First-principles data

compound	method	remark	upper limit of log10 k∞ (k∞ in s⁻¹) at 200 °C	upper limit of log10 k∞ (k∞ in s⁻¹) at 300 °C	upper limit of log10 k∞ (k∞ in s⁻¹) at 400 °C
gas-phase reaction SbCl2(OtBu) → SbCl2 + OtBu	a collision-limit estimate on CCSD(T)//PBE0-D3(BJ)	not checked against measurements	-14.8	-8.8	-4.6
gas-phase reaction [CuI]2 → 2 CuI	a collision-limit estimate on ωB97M(2)//PBE0-D3(BJ)	not checked against measurements	-10.4	-5.6	-2.3
gas-phase reaction [Zn(OH)2]2 → 2 Zn(OH)2	a collision-limit estimate on ωB97M-V//PBE0-D3(BJ)	not checked against measurements	1.5	4.3	6.4
the gas-phase reaction Al(SiMe3)Cl2 → AlCl2 + SiMe3	a collision-limit estimate on ωB97M-V//PBE0-D3(BJ)	not checked against measurements	-15.5	-9.6	-5.4